crystal; symmetry; system; method; result
PtTiSe2Te2; Cm, no. 8; two-dimensional structure, 3 layers; r2SCAN+D3(BJ); "mean distance to the nearest neighbour 2.543 Å; height between the outermost atoms 15.77 Å; mean spacing of the layers 6.221 Å"
barium disulfide (BaS2); Cmmm, no. 65; -; PBE; computed smallest direct gap 1.689 eV